Calculated properties

We ran DFT (r2SCAN) on cubic LaRh3In4 (No. 229) and found that its ΔHf is 0.02 eV per atom.